Simulation summary

the Bethe-Salpeter equation (on r2SCAN's bands) predicts that YSiB3O8 (#14) (gap: HSE06) has a Bethe-Salpeter binding energy E_b of the first singlet exciton of 1.477 eV, an E(first non-dark singlet) − E(S_1) of 0.000 meV and a ΔE_ST of 37.6 meV.
the Bethe-Salpeter equation (on r2SCAN's bands) gives the lithium zinc oxide Li4ZnO3 (#5) a Bethe-Salpeter binding energy E_b of the first singlet exciton of 0.771 eV, an energy of the first bright exciton relative to the lowest singlet exciton of 0.000 meV, a total oscillator strength f_tot of the first bright exciton of 1.37 per nm³, a f_osc (first bright exciton, optimal polarization) of 4.1 per nm³ and a ΔE_ST of 188.0 meV.
the Bethe-Salpeter equation (on r2SCAN's bands) predicts that the rubidium copper oxide RbCuO2 (#63) (gap: HSE06) has a Bethe-Salpeter binding energy E_b of the first singlet exciton of 2.225 eV, an energy of the first bright exciton relative to the lowest singlet exciton of 1418 meV, an E(first non-dark singlet) − E(S_1) of 680 meV, a total oscillator strength f_tot of the first bright exciton of 8.28 per nm³, a f_osc (first bright exciton, optimal polarization) of 24.8 per nm³ and a ΔE_ST of 614.1 meV.
the Bethe-Salpeter equation (on r2SCAN's bands) predicts that yttrium oxide sulfide (#194) has a Bethe-Salpeter binding energy E_b of the first singlet exciton of 0.310 eV, an energy of the first bright exciton relative to the lowest singlet exciton of 47 meV, a total oscillator strength f_tot of the first bright exciton of 0.29 per nm³ and a ΔE_ST of 33.9 meV.
the Bethe-Salpeter equation (on r2SCAN's bands) gives the cesium magnesium hydride CsMgH3 (#166) a Bethe-Salpeter binding energy E_b of the first singlet exciton of 0.554 eV, an energy of the first bright exciton relative to the lowest singlet exciton of 67 meV, a total oscillator strength f_tot of the first bright exciton of 1.45 per nm³, a f_osc (first bright exciton, optimal polarization) of 2.2 per nm³ and a ΔE_ST of 241.2 meV.
the Bethe-Salpeter equation (on r2SCAN's bands) predicts that LiSbSi2O6 (#15) has a Bethe-Salpeter binding energy E_b of the first singlet exciton of 1.263 eV, an energy of the first bright exciton relative to the lowest singlet exciton of 0.000 meV, an E(first non-dark singlet) − E(S_1) of 0.000 meV, a total oscillator strength f_tot of the first bright exciton of 1.33 per nm³, a f_osc (first bright exciton, optimal polarization) of 4.0 per nm³ and a ΔE_ST of 1187.6 meV.
the Bethe-Salpeter equation (on r2SCAN's bands) predicts that the potassium copper bromide K2CuBr3 (#62) has a Bethe-Salpeter binding energy E_b of the first singlet exciton of 0.877 eV, an energy of the first bright exciton relative to the lowest singlet exciton of 5 meV, an E(first non-dark singlet) − E(S_1) of 5 meV, a total oscillator strength f_tot of the first bright exciton of 0.58 per nm³, a f_osc (first bright exciton, optimal polarization) of 1.7 per nm³ and a ΔE_ST of 295.9 meV.
the Bethe-Salpeter equation (on r2SCAN's bands) gives the cesium bismuth oxide CsBiO2 (#15) a Bethe-Salpeter binding energy E_b of the first singlet exciton of 0.808 eV, an energy of the first bright exciton relative to the lowest singlet exciton of 436 meV, a total oscillator strength f_tot of the first bright exciton of 0.15 per nm³, a f_osc (first bright exciton, optimal polarization) of 0.4 per nm³ and a ΔE_ST of 260.6 meV.
the Bethe-Salpeter equation (on r2SCAN's bands) predicts that WOCl4 (I4) has a Bethe-Salpeter binding energy E_b of the first singlet exciton of 1.319 eV, an energy of the first bright exciton relative to the lowest singlet exciton of 195 meV, a total oscillator strength f_tot of the first bright exciton of 1.99 per nm³, a f_osc (first bright exciton, optimal polarization) of 3.0 per nm³ and a ΔE_ST of 844.1 meV.
the Bethe-Salpeter equation (on r2SCAN's bands) gives clinopyroxene magnesium metagermanate (gap: G0W0) a Bethe-Salpeter binding energy E_b of the first singlet exciton of 0.557 eV, an energy of the first bright exciton relative to the lowest singlet exciton of 0.000 meV, an E(first non-dark singlet) − E(S_1) of 0.000 meV, a total oscillator strength f_tot of the first bright exciton of 0.43 per nm³ and a f_osc (first bright exciton, optimal polarization) of 1.3 per nm³.
the Bethe-Salpeter equation (on r2SCAN's bands) gives K2TiWO6 (Fm-3m) a Bethe-Salpeter binding energy E_b of the first singlet exciton of 0.285 eV and a ΔE_ST of 24.8 meV.
the Bethe-Salpeter equation (on r2SCAN's bands) predicts that KNaTiO3 (Cmcm) (gap: G0W0) has a Bethe-Salpeter binding energy E_b of the first singlet exciton of 1.832 eV, an energy of the first bright exciton relative to the lowest singlet exciton of 0.000 meV, an E(first non-dark singlet) − E(S_1) of 0.000 meV, a total oscillator strength f_tot of the first bright exciton of 0.33 per nm³, a f_osc (first bright exciton, optimal polarization) of 1.0 per nm³ and a ΔE_ST of 77.5 meV.